Computed values

Fe4(PO4)3 (space group C2/c) / r2SCAN+U / atomic volume 11.9 Å3/atom
Co3Te8 (space group R-3) / DFT (r2SCAN) / heat of formation -0.10 eV atom⁻¹
Mn2NbGa (space group Fm-3m) / DFT (r2SCAN) / electron occupation of the 3d subshell per manganese atom 5.6 / band center ε_3d − E_F of occupied Mn states -2.70 eV / electron occupation of the 4d subshell per niobium atom 4.5 / band center ε_4d − E_F of occupied Nb states -2.34 eV / electron occupation of the 4s subshell per gallium atom 1.2 / band center ε_4s − E_F of occupied Ga states -7.49 eV
LaY2ScSe4 (space group P2/m) / DFT (r2SCAN) / DOS(E_F) 0.59 per eV per atom
Ca8P5Se (space group I-4) / DFT (r2SCAN) / imaginary part of the interband dielectric function at 0.5 eV 17 / imaginary part of the interband dielectric function at 0.75 eV 5.3 / imaginary part of the interband dielectric function at 1 eV 3.7 / imaginary part of the interband dielectric function at 1.25 eV 1.0 / imaginary part of the interband dielectric function at 1.5 eV 0.31 / imaginary part of the interband dielectric function at 2 eV 0.11
Na3AlTe3 (space group P21/c) / r2SCAN+rVV10 / C46 2.1 GPa
FePd4PtP (space group P4/mmm) / DFT (r2SCAN) / magnetic moment 0.00 Bohr magnetons per atom
Pt3Sb2 (space group P-3m1) / DFT (r2SCAN) / optical absorption per unit volume of a small spherical particle in water between 400 and 700 nm 18 μm²/μm³ / optical absorption per unit volume of a small spherical particle in water between 700 and 1350 nm 4.2 μm²/μm³
Hf2NbMn (space group P4/mmm) / DFT (r2SCAN) / heat of formation 0.04 eV atom⁻¹
K2MoBr5Cl (space group C2) / r2SCAN+U+rVV10 shifted to the HSE06 gap / index of refraction at 3° to the a-axis for a wavelength of 589 nm 2.03 / refractive index (589 nm, nearly ⊥ ab plane) 2.03 / index of refraction for b-polarized light (589 nm) 2.19
Tl2CuCoO4 (space group Fddd) / r2SCAN+U+rVV10 / mass per unit volume 6.43 g/cc / E_form (SOC) -0.713 eV atom⁻¹
La2RhIr4Ge3 (space group P-4m2) / DFT (r2SCAN) / Fermi-level density of states g(E_F) in the presence of SOC 0.50 per eV per atom
Hf4Ni2S (space group C2/m) / DFT (r2SCAN) / Drude plasma frequency 3.31 eV / root-mean-square Fermi velocity 3.59 ×10⁵ m/s / λ × ρ_0 17.3 ×10⁻¹⁶ Ω m² / ω_p,min 2.37 eV / largest principal value of ω_p 4.24 eV / ρ_0λ along the best axis 11.5 ×10⁻¹⁶ Ω m²
VHSe (space group P2_1/m) / r2SCAN+rVV10 / average Bader volume of V 9.8 Å³ / average Bader volume of H 6.5 Å³ / average Bader volume of Se 26.5 Å³
CuAuO2 (space group C2/m) / DFT (r2SCAN) / width of the hyperbolic frequency range 0.57 eV / mean imaginary part of the interband dielectric function from 800 to 2500 nm 16
Hf5RuRh4 (space group P4/mmm) / DFT (r2SCAN) / λ at the reflectance dip 470 nm / dip reflectance 33 %